Crystal  System  Theory  Remark  Result
free-standing (100) slab of monoclinic (P21/c) HfO₂ with 6 cation layers  substitutional NH on O sites, 1 per side per 27 Å² cell  LDA on r2SCAN+rVV10 geometries  not checked against measurements; sensitive to the arrangement of H  vacuum-level difference ΔE_vac between the two sides (absolute value) 0.00 eV
epsilon-zirconium dihydride  DFT-r2SCAN optimised crystal structure  r2SCAN with spin–orbit coupling  -  Sharvin conductance per unit area through the (001) plane 0.390 ×10¹⁵ S/m²; Sharvin conductance per unit area through the (100) plane 0.377 ×10¹⁵ S/m²; Sharvin conductance per unit area through the (110) plane 0.360 ×10¹⁵ S/m²; Sharvin conductance per unit area through the (101) plane 0.382 ×10¹⁵ S/m²; Sharvin conductance per unit area through the (111) plane 0.376 ×10¹⁵ S/m²
Au (single atom) / free-standing pristine 1L 1T-HfS₂  -  HSE06+rVV10 on r2SCAN+rVV10 geometries  the same calculation in r2SCAN+rVV10 missed its lab check; may not be converged  E_sheet + E_free atom − E_sheet+atom at the most stable site 1.01 eV; saddle-point energy for passing through, measured from the free-atom limit 1.52 eV
P42/nmc tetragonal HfO₂, Cr on 18.8% of cation sites, compensating O vacancies on 4.69% of O sites  0 GPa, Hf₂₆Cr₆O₆₁ quasirandom supercell, single configuration  DFT (PBEsol)  not checked against measurements; the tetragonal cell is distorted, and is tetragonal only on average  mean electronic dielectric constant 5.53
the reaction RuH2(PF3)4(g) + Al(CH3)3(g) → RuAl(s) + 4 PF3(g) + 1/2 C2H6(g) + 2 CH4(g)  -  RPBE//rev-vdW-DF2  this method missed its lab check, putting depositions too far uphill  ΔE_rxn (electronic) -1.30 eV; Gibbs free energy of reaction at 200 °C and 1 bar partial pressure of each gas -4.23 eV; Gibbs free energy of reaction at 300 °C and 1 bar partial pressure of each gas -4.82 eV; Gibbs free energy of reaction at 400 °C and 1 bar partial pressure of each gas -5.39 eV
pristine Mo(110)  ordered monolayer of the sulfonic acid C12H26O3S (R-SO3H → RSO3* + ½ H2, R = dodecyl), 1-molecule cell, 3.58 molecules/nm²  rev-vdW-DF2  this kind of calculation missed its lab check; such changes were mostly too negative  coating-induced work function change -2.72 eV
intermediate of the gas-phase reaction Zr(N(CH3)2)4 + cyclo[NHSiH2NHSiH2] → Zr(NHSiH2NHSiH2N(CH3)2)(N(CH3)2)3  singlet, with both the old and the new bonds; second reactant: a molecular model of a silazane ring of two Si; surface modeled: silicon nitride  r2SCAN-D4//ωB97X-D3(BJ)  not checked against measurements; a structure keeps a stray imaginary mode  enthalpy relative to the separated reactants at 298 K -69.3 kJ mol⁻¹
organosilicate glass (SiCOH) with CH2 as a quarter of its bridges (modelled as Si32C16O48H32)  reaction Si-C + H2O → Si-OH + H-C of one molecule with one Si-C bond, at one 1.84 Å bond picked for a low transition state, with the attacked Si bonded to 2 O and 2 C, and the leaving C to 2 H and 2 Si at angles of 105°, 113° and 122° to the bond  transition-state theory on r2SCAN+rVV10  not checked against measurements; the glass is a bond-switching model; no tunnelling or back reaction  common logarithm of the preexponential factor A in s⁻¹ (T = 900 °C, zero-point contribution included) 12.1
(La, Al) co-substituted perovskite SrTiO₃ (1 La on Sr sites and 1 Al on Ti sites per 4 formula units)  lowest-energy arrangement considered, -2% biaxial epitaxial strain, (001) film, SG P2  r2SCAN+rVV10  not checked against measurements; for one orientation of the dopants  average Sr bond length 2.681 Å; shortest bond distance involving strontium 2.568 Å; effective coordination number of Sr 11.0; maximum Sr displacement from the ideal position 0.09 Å; average La bond length 2.640 Å; shortest bond distance involving lanthanum 2.525 Å
low quartz (silica)  iron substituting for silicon, most favourable atomic arrangement for each defect charge  HSE06 hybrid DFT  the supercell may bias an open shell's anisotropy; not checked against measurements  algebraically smallest eigenvalue of Pij, the elastic dipole tensor, in the +1 charge state with EF at the valence-band edge (positive if the crystal expands) -1.5 eV; middle eigenvalue of the elastic dipole tensor, charge state +1, EF at the valence band maximum (positive for lattice expansion) -1.5 eV; highest principal component of the elastic dipole tensor, P_max (charge state +1, Fermi level at the valence band maximum, positive for expansion of the host) -0.1 eV
amorphous In-Ga-Zn-O (In:Ga:Zn = 2:3:1)  Ga atom (bonded to 5 O; 3.15 Å from the defect) at interstitial H (charge -1; as H on metal; nearest metals In at 1.8 Å, Ga at 1.8 Å, Zn at 2.8 Å, Ga at 3.0 Å and In at 3.1 Å)  r2SCAN meta-GGA  not checked against measurements; a learned potential made the glass; usually not the lowest form at this charge; without the cell's charged background, about 0.2 eV higher per unit of positive charge; with the core hole its sign may differ  Ga 1s BE shift (initial state only) vs. mean Ga BE of the defect-free film -0.22 eV; Ga 1s binding energy shift without final-state effects, relative to the same atom in the absence of the defect -0.24 eV
gas-phase reaction AlH2F → AlHF + H  -  CCSD(T)//PBE0-D3(BJ)  not checked against measurements  ΔH_298K of reaction 355.8 kJ mol⁻¹